Calculated properties

formula; symmetry; functional; result
Cu2FeH6; Fm-3m; r2SCAN; net magnetic moment 0.2 μB/atom
La2WMoN6; Pmm2; PBE; longest distance from Mo to its first shell of neighbours 1.772 Å